First-principles data

r2SCAN meta-GGA run on La4CoNi3 (Pmm2) finished: d ln M/d ln V = 2.07, inverse volume compressibility = 48.5 GPa
r2SCAN meta-GGA run on Y5MgAl4 (P4/mmm) finished: plasma energy ħω_p = 2.94 eV, square root of the mean-square Fermi velocity = 4.30 ×10⁵ m/s, ρλ = 26.2 ×10⁻¹⁶ Ω m², minimum plasma frequency = 2.04 eV, largest principal plasma frequency = 3.29 eV, ρλ along the most favorable axis = 20.5 ×10⁻¹⁶ Ω m²
r2SCAN meta-GGA run on Fe4LaSi (Cmmm) finished: 44 component of the elastic stiffness tensor in Voigt notation = 51.1 GPa, 55 component of the elastic stiffness tensor in Voigt notation = 85.7 GPa, 66 component of the elastic stiffness tensor in Voigt notation = 53.3 GPa
r2SCAN meta-GGA run on Mg17YBa (R3m) finished: D(E_F) = 0.48 per eV per atom